Simulation summary

[ωB97M-V//ωB97X-D3(BJ)] the gas-phase protolysis WCl6 + (CH3)3CNH2 → W((CH3)3CNH)Cl5 + HCl: Eckart tunneling factor at the highest transition state (100 °C) = 1, Eckart tunneling factor at the highest transition state (200 °C) = 1, Eckart tunneling factor at the highest transition state (300 °C) = 1, Eckart tunneling factor at the highest transition state (400 °C) = 1
[rev-vdW-DF2 with HSE06 band edges] N5Ta3 [Cmcm, no. 63], Fe_i center, Δμi = 0 for all elements, relative to the elemental phases (remark: a lower state may be missing; not checked against measurements): formation energy with Fermi level in mid gap = 0.46 eV, most stable charge with Fermi level in mid gap = 2 e
[r2SCAN with a full core hole] gallium zinc oxide (amorphous, 1 Ga per 1 Zn), O atom (neighbours Zn at 1.87 Å (which has 4 O), Zn at 2.01 Å (4 O), Zn at 2.01 Å (4 O), Zn at 2.08 Å (4 O)), quenched structure 8 without defects, reorganized into a lower-energy form, spectrum broadened by 1 eV, energy scale aligned using the measured ZnO peak (remark: not checked against measurements; a learned potential made the glass): peak cross-section of the O K-edge absorption (1st of 3 peaks) = 1.07 Mb, peak cross-section of the O K-edge absorption (2nd of 3 peaks) = 0.73 Mb, peak cross-section of the O K-edge absorption (3rd of 3 peaks) = 0.49 Mb
[r²SCAN] gallium zinc oxide (amorphous, 2 Ga per 1 Zn), O atom (neighbours Ga at 1.86 Å (which has 4 O), Ga at 1.89 Å (5 O), Ga at 1.99 Å (4 O); 2.48 Å from the defect) at an O vacancy (charge +1; the missing O was bonded to 2 Ga and 1 Zn; nearest metals Ga at 1.6 Å, Zn at 1.8 Å, Ga at 3.1 Å, Zn at 3.3 Å and Ga at 3.5 Å) (remark: not checked against measurements; a learned potential made the glass; this form is never the stable one in HSE06): isotropic ¹⁷O hyperfine coupling = -131 MHz, principal ¹⁷O hyperfine value (smallest in size) = -115 MHz, principal ¹⁷O hyperfine value (middle in size) = -115 MHz, principal ¹⁷O hyperfine value (largest in size) = -161 MHz
[RPBE//r2SCAN+rVV10] clean CoO(100), reaction CoCl2(CO)* + 2 H* (on O) → Co vacancy holding 2 H + CoCl2(CO)(g) at a top Co atom (originally bonded to 5 O), surface unit cell of 1.42 nm² (remark: not checked against measurements; a state may be metastable; a structure isn't fully relaxed; another spin state is close in energy; its electronic state is in doubt): desorption energy of the etch product = 1.76 eV
[rev-vdW-DF2] CH2CCCCH* dissociation into CH2CCC* and CH* on the Co/Si-terminated CoSi2(110) surface (remark: not checked against measurements): reaction energy (each species adsorbed separately) = 0.23 eV
[r2SCAN+rVV10] a bilayer of GaSe-type Ga2SSe (S-Ga-Ga-Se from the bottom) on ZrS2 in AbC CbbC stacking, sites lettered from the bottom, anions in capitals, strained to a common lattice (remark: not checked against measurements): energy relative to AbC AccA stacking = 70.27 meV per unit cell, interlayer spacing between the facing atomic planes = 3.680 Å, electrostatic potential step (vacuum above minus below) = 349.9 mV
[DD-PBE0 on HSE06 geometries] hafnon (HfO4Si), nearest-neighbor H_i–F_O pair, charge +1, spin 1/2, about C1 symmetry, nucleus: O with 1 Si at 1.64 Å and 2 Hf at 2.14 to 2.27 Å, 2.19 Å from the atom with the most spin (remark: this charge is never the stable one; the sign means little, as η is near 1): quadrupole coupling eQVzz/h of ¹⁷O = -3.05 MHz
[r2SCAN+rVV10//rev-vdW-DF2] (CH3)3CNH2(ads) → CH3C(CH2)(CH3)NH2(ads) + H(ads) on Mo(110) at a Cl precoverage of 8.0 nm⁻², 1.12 nm² surface supercell (remark: the same calculation in rev-vdW-DF2 missed its lab check on clean surfaces' barriers; the layer rearranges into a higher form than its reference, and a lower one may exist; the barrier may be too high, as the path starts above the reactants' lowest state): activation barrier from the adsorbed reactant = 1.29 eV
[RPBE on rescaled rev-vdW-DF2 geometries] out-diffusion of C toward the Si/Ti-terminated C54 TiSi2(131) surface, axes a < b < c, 1.4 C atoms/nm², from its most stable site 2.15 to 4.3 Å deep to that up to 2.15 Å deep (remark: not checked against measurements): overall barrier (without zero-point energy) = 0.57 eV
[r2SCAN with HSE06 band edges] Al5O12Y3 garnet, Ag_Y center, Δμi = 0 for all elements, relative to the elemental phases (remark: not checked against measurements): formation energy with Fermi level in mid gap = 10.02 eV, most stable charge with Fermi level in mid gap = -2 e
[LAK on r2SCAN geometries] non-crystalline In–Ga–Zn oxide with [In]:[Ga]:[Zn] = 1:3:6, O atom (bonded to 1 Ga and 2 Zn; 3.86 Å from the defect) at interstitial H (charge +1; as a hydroxyl; nearest metals Zn at 2.4 Å, Zn at 2.4 Å, Zn at 2.5 Å, Ga at 2.6 Å and Zn at 2.6 Å) (remark: such values missed their lab check; a learned potential made the glass): quadrupole coupling C_Q of ¹⁷O = 3.10 MHz
[rev-vdW-DF2] the reaction Al(CH3)3F* → Al(CH3)2F* + CH3* on Pt(111): Al-C distance in the transition state (breaking bond) = 2.90 Å, magnitude of the transition state's imaginary frequency (rigid slab) = 94 cm-1, net Bader charge on the adsorbate in the transition state = 1.22 e, zero-point correction to the forward barrier = -0.02 eV
[r2SCAN+rVV10] Si_2O≡Si dangling bond near the Si(001)/SiO2 interface, 1.2 Å into the Si from interface 1, total charge 0, reaction: Si-H + HCl → Si-Cl + H2 (remark: one path at one site in one model; not checked against measurements): energy of the transition state relative to the neutral passivated site alone and HCl in the gas = 1.12 eV, energy of the final state relative to the neutral passivated site alone and HCl in the gas = -1.12 eV, reaction energy from separated reactants to separated products = -1.00 eV
[HSE06-D3(BJ)//r2SCAN+rVV10] Si(100)-(2×1), with one H on each dimer atom, etch step F2(g) → F (on a further Si and a further Si) + F (on the site's own Si), with the surface's Si-Si parted (the first reaction of F2 near the Si-Si dimer bond of (*Si)2(*SiH)SiH; biaxially strained by +2%), 1.23 nm² cell (remark: not checked against measurements): reaction energy (from the separated reactants to the product) = -5.70 eV
[ωB97M-V//ωB97X-D3(BJ)] protolytic ligand exchange Al(CH3CH(CH3)O)(CH3)2 + CH3CH2OH → Al(CH3CH2O)(CH3)2 + CH3CH(CH3)OH in the gas phase: reaction enthalpy at 298 K = 0.5 kJ/mol, Gibbs energy of reaction at 100 °C and 1 bar = -0.9 kJ/mol, Gibbs energy of reaction at 200 °C and 1 bar = -1.4 kJ/mol, Gibbs energy of reaction at 300 °C and 1 bar = -2.0 kJ/mol, Gibbs energy of reaction at 400 °C and 1 bar = -2.6 kJ/mol